Simulation summary

Crystal	Symmetry	Case	Theory	Result
HfFeGe	P-62m, #189	-	r²SCAN	elastic tensor component C11 247 GPa; elastic tensor component C12 85.7 GPa; elastic tensor component C13 113 GPa; elastic tensor component C33 195 GPa; elastic tensor component C44 123 GPa
Sr3Sm2UN6	C2/m, #12	-	r²SCAN shifted to the HSE06 gap	refractive index at 589 nm normal to the ab plane 2.90; index of refraction along a at a wavelength of 589 nm 3.10; refractive index n along [010] at λ = 589 nm 3.12
C12H16N2	P2_1/c, #14	-	r²SCAN+rVV10	mean Bader atomic volume of carbon 8.9 Å³; mean Bader atomic volume of hydrogen 6.7 Å³; mean Bader atomic volume of nitrogen 22.0 Å³
Tl3P11	Cm, #8	-	r²SCAN+rVV10	E_f 0.03 eV/atom
Sc6SbS5	C2/m, #12	121Sb Mössbauer spectrum	r²SCAN	Sb isomer shift relative to InSb 1.60 mm/s; Sb Mössbauer quadrupole coupling constant e²qQ -0.09 mm/s
CaGd2S2F4	I4/mmm, #139	-	r²SCAN	calculated energy band gap 2.07 eV
La2Mg15Al2	R-3m, #166	-	r²SCAN	energy width ΔE of the hyperbolic window 0.00 eV; mean imaginary part of the interband dielectric function from 800 to 2500 nm 63
Ba2Ag2ZnO2Se2	I4/mmm	-	r²SCAN	calculated minimum direct band gap 0.87 eV